Computed values

Within rev-vdW-DF2, orthorhombic AgBS2 (Pmc21, orthorhombic) is found to have an E_form of -0.2 eV atom⁻¹. InGa3Al2N6 (Cm) (-0.5% biaxial strain in the (001) plane) was studied in GGA-PBE, where its average volume per atom equals 12 Å3/atom. Within MACE-MPA-0 (machine-learned potential), cubic SnGe (F-43m, cubic) is found to have an average volume per atom of 28 Å3/atom. Within MACE-MPA-0 (machine-learned potential), hexagonal Li2AgP (P63/mmc, hexagonal) (at 1.5 GPa) is found to have an average volume per atom of 15 Å3/atom. rhombohedral InBAsSb (R3m, rhombohedral) was studied in GGA-PBE, where its average volume per atom equals 24 Å3/atom. monoclinic YScIn2N4 (Cm, monoclinic) ((100)-plane biaxial strain: +2%) was studied in revTPSS, where its calculated energy gap equals 0.9 eV. Within r²SCAN, monoclinic RuNiGe2 (P21, monoclinic) (+1.5% biaxial strain parallel to (010), zero out-of-plane strain) (remark: doubtful: it includes the strain energy of another functional's geometry) is found to have an energy relative to the unstrained structure of 17.91 meV atom⁻¹. A free-standing 2D crystal of HfSnSeS3 (uniaxial strain of -1.6% in the sheet plane, transverse to the shortest primitive vector) was studied in PET-OMat-S (machine-learned potential), where its energy relative to the unstrained structure equals 1.757 meV atom⁻¹ and its uniaxial stress as force per unit width (positive for tension) equals -0.894 N/m. Within GGA-PBEsol, tetragonal KLaZr2O6 (P4/mmm, tetragonal) (at 10 GPa) is found to have a relative change in volume ΔV/V0 of -5.225 %. Within PET-OMat-S (machine-learned potential), M'-LuTaO4 (P2/c) (+3% biaxial strain in the (001) plane, other dimensions held) (remark: doubtful: this method may have relaxed the cell to another structure than the given one) is found to have an energy relative to the unstrained structure of 23.54 meV atom⁻¹ and a ⟨σ∥⟩ (tension positive) of 9.448 GPa. Within GGA-PBEsol, monoclinic Cd6S5Se (Cm, monoclinic) is found to have an E_form of -0.6 eV atom⁻¹. Within EAM (force field), B11 TiAg (P4/nmm) (+0.75% uniaxial strain along [100]) (remark: without LO-TO splitting) is found to have a highest Γ-point phonon frequency of 258 cm-1.